rhombohedral BiScSe2Te in R3m, no. 160
functional: DFT (LDA)
mean electron mass: 1.04 m_e

orthorhombic magnesium germanium nitride, uniaxial strain ∥ [010]: +1%
functional: DFT-PBEsol
mean electron mass: 0.24 m_e

orthorhombic HfGeTi2O8 in Pmm2, no. 25, -1% isotropic strain within the (001) plane
functional: rev-vdW-DF2
mean electron mass: 0.56 m_e

orthorhombic ordered Ge0.0625Si0.9375 in Amm2, no. 38, +1.5% isotropic strain within the (010) plane
functional: optB88-vdW
remark: doubtful
mean electron mass: 0.50 m_e

orthorhombic BrF3 (bromine trifluoride) in Cmc2_1, no. 36, uniaxial strain ∥ [001]: +3%
functional: rev-vdW-DF2
mean electron mass: 1.49 m_e

cubic KBaZrNbO6 in F-43m, no. 216
functional: SCAN
mean electron mass: 0.51 m_e

monoclinic ordered In0.75Ga0.25Se0.625S0.375 in Pm, no. 6, -1.6% isotropic strain within the (001) plane
functional: PBE+D3(BJ)
mean electron mass: 0.13 m_e

14H-silicon carbide, uniaxial strain ∥ [1-100]: -0.8%
functional: DFT-PBEsol
mean electron mass: 0.45 m_e
lab value: unstrained SiC (phase not stated): electron mass 0.6 m_e

orthorhombic KLaHf2O6 in Amm2, no. 38, under 2 GPa pressure
functional: DFT-PBEsol
mean electron mass: 0.59 m_e

tetragonal ordered Mo0.5W0.5O3 in P4mm, no. 99, uniaxial strain ∥ [110]: -2.4%
functional: DFT-PBE
remark: doubtful: the cells may differ in a second way, such as a distortion that only some of them made, so their differences needn't come from the stated change
mean electron mass: 0.35 m_e

cubic Ag2S (silver sulphide) in Pn-3m, no. 224
functional: DFT-PBEsol
mean electron mass: 0.36 m_e
lab value: Ag2S (P21/c): electron mass 0.2 m_e (300 K)

cubic NaTlCl3 in Fm-3m, no. 225
functional: DFT-PBEsol
mean electron mass: 0.23 m_e

tetragonal ordered Ga0.4Al0.6As in I-4m2, no. 119, -0.8% isotropic strain within the (001) plane
functional: r2SCAN+D3(BJ)
remark: doubtful
mean electron mass: 0.34 m_e

monoclinic ordered Hf0.5Zr0.5GeO4 in C2/m, no. 12, uniaxial strain ∥ [010]: +1.5%, transverse dimensions constant
functional: DFT-PBE
mean electron mass: 0.32 m_e

Sn3S5Se in P3m1, +3% uniaxial strain along [0001], other dimensions held
functional: PBE+D3(BJ)
mean electron mass: 0.41 m_e

tetragonal Ba2SrTi3O9 in P4mm, no. 99, (001) plane strained biaxially by -2.4%, remaining dimensions unchanged
functional: DFT-PBE
mean electron mass: 0.60 m_e

orthorhombic SrPbTi2O6 in Imm2, no. 44, uniaxial strain ∥ [001]: +3%
functional: PBE+U
mean electron mass: 0.98 m_e

Ge8SSe7 in Cm, +0.8% biaxial strain in the (001) plane
functional: DFT (LDA)
remark: doubtful
mean electron mass: 0.22 m_e

cubic ordered Y2Mg0.5Zn0.5Se4 in F-43m, no. 216
functional: DFT-PBE
mean electron mass: 0.22 m_e

tetragonal ScTiTaO6 in P4_2nm, no. 102, at the lattice parameters of AlTiTaO6
functional: LAK
mean electron mass: 2.02 m_e

ordered GeSe0.5Te0.5, nanosheet, -2% in-plane uniaxial strain perpendicular to the shortest lattice vector
functional: LDA+SOC
mean electron mass: 0.18 m_e

SnGeSi2O8 in P3, +2.4% biaxial strain in the (0001) plane
functional: GLLB-SC
mean electron mass: 0.75 m_e

YAlN2 in P4/mmm
functional: DFT (LDA)
remark: doubtful
mean electron mass: 0.10 m_e

monoclinic Cd5ZnS5Se in P2, no. 3, uniaxial strain ∥ [001]: -3%
functional: DFT-r2SCAN
mean electron mass: 0.15 m_e

cubic CaSe (calcium selenide) in Fm-3m, no. 225, at the lattice parameters of PbSe
functional: rev-vdW-DF2
mean electron mass: 0.44 m_e

tetragonal ordered Hf0.6Ti0.4O2 in I4/mmm, no. 139
functional: DFT-PBEsol
remark: doubtful
mean electron mass: 1.17 m_e

monoclinic YScTa2O8 in P2, no. 3, uniaxial strain ∥ [100]: +0.75%
functional: DFT (LDA)
mean electron mass: 2.16 m_e

tetragonal LuBiAl2O6 in P4/mmm, no. 123
functional: revPBE
mean electron mass: 0.34 m_e

Cd6Se3TeS2 in P2
functional: DFT-r2SCAN
mean electron mass: 0.09 m_e

Ba3HfTi2O9 in P4/mmm
functional: DFT-PBEsol
mean electron mass: 0.62 m_e

SnGeSe2 in Pmc21, +1% biaxial strain in the (001) plane, other dimensions held
functional: DFT (LDA)
remark: doubtful
mean electron mass: 0.27 m_e

rhombohedral ordered AlP0.5As0.5 in R3m, no. 160, at the lattice parameters of Ga2PAs
functional: PBE+D3
mean electron mass: 0.34 m_e